First-principles data

[PBEsol] YAg₂Ga₂ in #139: DOS within ~0.2 eV of EF = 0.527 states/eV per atom
[BEEF-vdW] CaZn in #63, +2.4% shear strain between [100] and [010]: DOS within ~0.2 eV of EF = 0.834 states/eV per atom, strain energy per atom = 0.718 meV/atom, shear stress σs = 0.353 GPa
[EV93] Ta2HfS2Se4 in P3m1, at 2 GPa: DOS within ~0.2 eV of EF = 0.562 states/eV per atom
[HSEsol] monoclinic Pt₃Si, -1.5% biaxial strain in the (001) plane: DOS within ~0.2 eV of EF = 0.140 states/eV per atom